Simulation summary

Co/Ti(0001) (single adatom, B step, triangular microfacet) by r2SCAN+rVV10 (remark: this method missed its lab check on barriers) → migration barrier along the step bottom, by hopping 0.192 eV, step-descent barrier by hopping, from the upper step edge 1.219 eV, energy barrier for an adatom at the upper step edge to descend by exchange with a step-edge atom 0.198 eV
isolated W adatom at a close-packed step edge of Au(100) by r2SCAN+rVV10 (remark: this method missed its lab check on barriers; the adatom is metastable, as it's lower once it enters or rearranges the surface) → migration barrier along the step bottom, by hopping 0.700 eV
isolated Ta adatom at the A-type step (square microfacet) of Zr(0001) by r2SCAN+rVV10 (remark: this method missed its lab check on barriers; the adatom is metastable, as it's lower once it enters or rearranges the surface; it may sink or react before it hops; the slab's magnetism may be an artefact) → migration barrier along the step bottom, by hopping 0.498 eV
Ti/Mg(0001) (single adatom, B step, triangular microfacet) by r2SCAN+rVV10 (remark: this method missed its lab check on barriers; the adatom is metastable, as it's lower once it enters or rearranges the surface) → migration barrier along the step bottom, by hopping 0.158 eV, step-descent barrier by hopping, from the upper step edge 0.570 eV, energy barrier for an adatom at the upper step edge to descend by exchange with a step-edge atom 0.003 eV
isolated Ta adatom at a close-packed step edge of V(110) by r2SCAN+rVV10 (remark: this method missed its lab check on barriers; the adatom is metastable, as it's lower once it enters or rearranges the surface; the program warned about an electronic state) → migration barrier along the step bottom, by hopping 0.372 eV